Calculated properties

1. KNaRu2O6 [C2/c], (001) surface, 13.7 Å film: HSE06 (remark: not the ground state; doubtful) magnetic moment 0.10 μB per atom
2. La2FeCoCGe2 [Cm], (010) surface, 8.0 Å film: PET-OMat-S (machine-learned potential) surface energy 1.41 J/m²
3. orthorhombic Ti2ScSb(001) slab [Cmcm, orthorhombic], 8.0 Å slab: r²SCAN work function 3.92 eV
4. tetragonal Ir2UGe2(100) slab [P4/nmm, tetragonal], 6.2 Å slab: LDA (remark: not the ground state) density of states within about 0.2 eV of the Fermi level 1.637 states/eV per atom, spin polarisation near the Fermi level 71.67 %
5. Sr3NiPtO6 [R-3c], neutral Pt interstitial, 44-atom cell, from the pure elements: r²SCAN+rVV10 (remark: doubtful: it includes the strain energy of another functional's geometry) formation energy 3.32 eV
6. orthorhombic CoNbSi [Pnma, orthorhombic]: TM calculated band gap 0.00 eV
7. HfZr4C4 [I4/m]: PBEsol lowest optical phonon at the zone centre (negative if imaginary) 133.1 cm⁻¹
8. Mg4In4Sn [I4/mmm]: MACE-MPA-0 (machine-learned potential) shear modulus (Hill average) 8.39 GPa, Young's modulus (Hill average) 23.49 GPa, elastic constant C11 48.32 GPa, elastic constant C12 36.69 GPa, elastic constant C13 32.49 GPa, elastic constant C33 53.12 GPa
9. dittmarite-type KH2MnPO5(100) slab, 8.5 Å slab: r²SCAN (remark: not the ground state) calculated band gap 2.71 eV
10. rhombohedral AlCr3Mn2S8 [R-3m, rhombohedral], Al_Mn[0], 28-atom supercell, elemental reference states: HSE06 (remark: doubtful: it includes the strain energy of another functional's geometry) formation energy 0.68 eV
11. Ag2Zn3Al2 [C2/m], Cd substituting for Al, 1 in 8: r²SCAN density of states within about 0.4 eV of the Fermi level 0.300 states/eV per atom
12. orthorhombic PtNi3V2Si6 [Fmm2, orthorhombic]: r²SCAN formation energy -0.37 eV per atom
13. tetragonal CuAuTiHf [P4mm, tetragonal]: LDA calculated band gap 0.00 eV
14. rhombohedral PtFe5(11-20) slab [R-3m, rhombohedral], 5.8 Å slab: PBEsol (remark: not the ground state) magnetic moment 2.43 μB per atom
15. Zr3IrRh2Zn3 [P-62m], (10-10) surface, 12.6 Å film: PBEsol surface energy 2.04 J/m²
16. rhombohedral SrB2PbO6 [R-3, rhombohedral], V_O[0], 40-atom supercell: HSE06 (remark: doubtful) calculated widest gap near the Fermi level 2.469 eV
17. hexagonal NiCoGe(10-10) slab [P-62m, hexagonal], 17.1 Å slab: r²SCAN work function 4.66 eV
18. Au4Ag3Sn2 [C2/m], (001) surface, 17.1 Å film: r²SCAN work function 4.26 eV
19. triclinic Pb8S5Se3 [P-1, triclinic], Te_Se (site 1 of 2), 1 in every 6 substituted: PBEsol lattice constant a 4.242 Å, lattice constant b 9.498 Å, lattice constant c 11.23 Å, mean distance from the doped site to its 6 nearest neighbours 3.139 Å, change in volume per atom 1.078 %
20. monoclinic SbTeBr [C2/m, monoclinic], V_Br[0], 36-atom supercell, elemental reference states: HSE06+D3(BJ) (remark: doubtful: it includes the strain energy of another functional's geometry) formation energy 2.44 eV
21. trigonal In3Au7 [P-3c1, trigonal], Hg_Au (next to 7 Au and 3 In), 1 in every 42 substituted: LDA density of states within about 0.4 eV of the Fermi level 0.262 states/eV per atom
22. hexagonal Ni2Rh3Hf3B [P-62m, hexagonal], Rh_Ni[0], 27-atom supercell, elemental reference states: HSE06 (remark: doubtful: it includes the strain energy of another functional's geometry) formation energy -0.34 eV
23. orthorhombic AlGaScN3 [Cmc21, orthorhombic], Ga_Sc[0], 24-atom supercell: B3LYP calculated widest gap near the Fermi level 4.438 eV, calculated gap between filled and empty levels 4.438 eV
24. cubic CuNi4Sc [F-43m, cubic], Cu_Ni[0], 24-atom supercell: PBEsol density of states within about 0.4 eV of the Fermi level 0.931 states/eV per atom